Calculated properties

(101)-oriented α-cristobalite SiO₂ with 4.9 single surface silanol groups per square nanometer, etch step (*O)2Si(OH)2 + H2O(g) → (*O)Si(OH)3 + *OH (H2O breaking the Si-O back bond, with a neighbouring group of the surface as the proton's relay; once the site has reacted with 1 H2O), 1.63 nm² surface cell | RPBE//r2SCAN+rVV10 (remark: r2SCAN+rVV10 missed its lab check on barriers; a higher saddle may lie on the way) | activation barrier (from the adsorbed state) 2.25 eV | transition-state energy (relative to the separated reactants) 1.90 eV | reverse barrier 1.79 eV